{"formula": "ordered Hf0.5Zr0.25Ti0.25GeO4", "sg": "Pmm2, #25", "xc": "HSE06 hybrid DFT", "density [g/cm³]": 6.768, "mean distance to the nearest neighbour [Å]": 1.902, "lattice constant a [Å]": 6.469, "lattice constant b [Å]": 6.512, "lattice constant c [Å]": 6.072, "mean distance from Ti to its 6 nearest neighbours [Å]": 1.975}
{"formula": "Ga3AlMn3YO12", "sg": "R-3, #148", "xc": "HSE06 hybrid DFT", "remark": "not the ground state", "density [g/cm³]": 5.820, "mean distance to the nearest neighbour [Å]": 1.946, "lattice constant a [Å]": 10.31, "lattice constant c [Å]": 6.335, "mean distance from Al to its 6 nearest neighbours [Å]": 1.908, "mean distance from Ga to its 6 nearest neighbours [Å]": 1.963}
{"formula": "Nb4Co4SiGe3", "sg": "P-43m", "xc": "HSE06 hybrid DFT", "density [g/cm³]": 7.997, "mean distance to the nearest neighbour [Å]": 2.424, "lattice constant a [Å]": 5.617, "mean distance from Ge to its 4 nearest neighbours [Å]": 2.440, "mean distance from Si to its 4 nearest neighbours [Å]": 2.408}
{"formula": "ordered Sn0.25Si0.75O2", "sg": "P3, #143", "xc": "HSE06 hybrid DFT", "density [g/cm³]": 2.592, "mean distance to the nearest neighbour [Å]": 1.633, "lattice constant a [Å]": 5.221, "lattice constant c [Å]": 8.981, "mean distance from Si to its 4 nearest neighbours [Å]": 1.610, "mean distance from Sn to its 4 nearest neighbours [Å]": 1.915}
{"formula": "Y2Sn3Si", "sg": "C2221", "xc": "GGA-PBEsol", "density [g/cm³]": 6.127, "mean distance to the nearest neighbour [Å]": 2.794, "lattice constant a [Å]": 5.763, "lattice constant b [Å]": 18.20, "lattice constant c [Å]": 5.810, "mean distance from Si to its 3 nearest neighbours [Å]": 2.671}
{"formula": "MnFeVGeN", "sg": "Fmmm, #69", "xc": "GGA-PBEsol", "remark": "doubtful", "density [g/cm³]": 7.594, "mean distance to the nearest neighbour [Å]": 2.002, "lattice constant a [Å]": 7.314, "lattice constant b [Å]": 7.681, "lattice constant c [Å]": 7.733, "mean distance from Fe to its 2 nearest neighbours [Å]": 1.872}
{"formula": "AgScO2", "sg": "P63/mmc, #194", "xc": "r2SCAN meta-GGA", "density [g/cm³]": 5.532, "mean distance to the nearest neighbour [Å]": 2.086, "mean distance from Ag to its 2 nearest neighbours [Å]": 2.074}
{"formula": "NiCu4ZnSe8", "sg": "R3m, #160", "xc": "r2SCAN meta-GGA", "density [g/cm³]": 6.227, "mean distance to the nearest neighbour [Å]": 2.358, "lattice constant a [Å]": 7.279, "lattice constant c [Å]": 17.61, "mean distance from Zn to its 4 nearest neighbours [Å]": 2.550, "mean distance from Cu to its 4 nearest neighbours [Å]": 2.444}
{"formula": "Pb2BaBr3I3", "sg": "P-6, #174", "xc": "GGA-PBEsol", "density [g/cm³]": 6.672, "mean distance to the nearest neighbour [Å]": 3.256, "lattice constant a [Å]": 8.370, "lattice constant c [Å]": 4.808, "mean distance from Ba to its 9 nearest neighbours [Å]": 3.453, "mean distance from Pb to its 9 nearest neighbours [Å]": 3.301}
{"formula": "Mg2ZnHgSe2Te2", "sg": "Amm2", "xc": "GGA-PBEsol", "density [g/cm³]": 5.222, "mean distance to the nearest neighbour [Å]": 2.585, "lattice constant a [Å]": 4.328, "lattice constant b [Å]": 8.767, "lattice constant c [Å]": 12.20, "mean distance from Zn to its 4 nearest neighbours [Å]": 2.583}
{"formula": "Mg12Zn2InGa3", "sg": "P-6", "xc": "r2SCAN meta-GGA", "density [g/cm³]": 3.453, "mean distance to the nearest neighbour [Å]": 2.833, "lattice constant a [Å]": 7.893, "lattice constant c [Å]": 6.653, "mean distance from Ga to its 11 nearest neighbours [Å]": 3.003, "mean distance from In to its 11 nearest neighbours [Å]": 3.079}
{"formula": "ordered Mo0.5W1.5Sb3", "sg": "Cm, #8", "xc": "r2SCAN meta-GGA", "density [g/cm³]": 10.69, "mean distance to the nearest neighbour [Å]": 2.730, "lattice constant a [Å]": 14.73, "lattice constant b [Å]": 3.401, "lattice constant c [Å]": 10.59, "β of the conventional cell [°]": 126.3}
{"formula": "Hg2Nb3", "sg": "I4/mmm, #139", "xc": "r2SCAN meta-GGA", "density [g/cm³]": 11.76, "mean distance to the nearest neighbour [Å]": 2.886, "mean distance from Hg to its 14 nearest neighbours [Å]": 3.179}
{"formula": "In2CdZnAgNaS6", "sg": "Pm, #6", "xc": "GGA-PBEsol", "density [g/cm³]": 4.221, "mean distance to the nearest neighbour [Å]": 2.430, "lattice constant a [Å]": 5.797, "lattice constant b [Å]": 4.006, "lattice constant c [Å]": 12.38, "β of the conventional cell [°]": 90.00}
{"formula": "ZnAlGaSeTe3", "sg": "P1", "xc": "GGA-PBEsol", "density [g/cm³]": 5.232, "mean distance to the nearest neighbour [Å]": 2.523, "lattice constant a [Å]": 5.849, "lattice constant b [Å]": 5.855, "lattice constant c [Å]": 7.074, "mean distance from Al to its 4 nearest neighbours [Å]": 2.579}
{"formula": "Cs2KLi3Se3O12", "sg": "Imm2", "xc": "HSE06 hybrid DFT", "density [g/cm³]": 3.113, "mean distance to the nearest neighbour [Å]": 1.899, "lattice constant a [Å]": 5.724, "lattice constant b [Å]": 17.23, "lattice constant c [Å]": 8.163, "mean distance from Cs to its 16 nearest neighbours [Å]": 3.432}